DFT results

According to LDA, Sc2AlIn3N6 in P2/m (remark: doubtful: it includes the strain energy of another functional's geometry) has a ΔH_mix relative to ScInN2 (P2/m) and AlInN2 (P2/m) of 17.93 meV atom⁻¹.